ωB97M-V//r2SCAN+rVV10 run on amorphous SiO2 with 4.1 OH/nm², reaction SiMe(NMe2)3 → SiC7H21N3(H)* (in which the surface's O-H bond parts, with what it took from the surface in brackets; SiMe(NMe2)3 = tris(dimethylamino)(methyl)silane), lateral cell area: 1.45 nm² (remark: not checked against measurements; one patch of a glass that a learned potential made; the reference surface relaxed to a lower form; the slab has a lower form) finished: ΔEr for forming the adsorbed products from the non-interacting reactants = -1.44 eV
r2SCAN+rVV10//rev-vdW-DF2 run on hexagonal MoSi2(10-11) slab with a layer of F adatoms on its Si-terminated surface, simulation cell of 1.07 nm² in the surface plane (remark: not checked against measurements; the surface itself rearranges; lies above a mixture of thinner and denser layers in rev-vdW-DF2) finished: mean reaction energy per adsorbate for forming the adlayer from F2(g), at 5.6 nm⁻² = -4.17 eV
LDA on r2SCAN+rVV10 geometries run on freestanding (110)-oriented film of rocksalt MgO (Fm-3m, 9 cation layers thick), before adsorption (remark: not checked against measurements) finished: γ_surf (mean of both faces) = 2.55 J m-2, energy relative to the bulk rock salt (Fm-3m) phase = 438.4 meV per cation, absolute electrostatic potential energy difference between the vacuum regions on either side of the slab = 0.00 eV
rev-vdW-DF2 run on NH2 on the (110) surface of molybdenum precovered with 8.9 chlorine atoms per nm², simulation cell of 1.12 nm² in the surface plane (remark: this method missed its lab check on clean surfaces) finished: formation energy relative to NH3(g) and H2(g) = -0.14 eV, shift in adsorption energy vs. the clean surface (positive if weaker) = 1.10 eV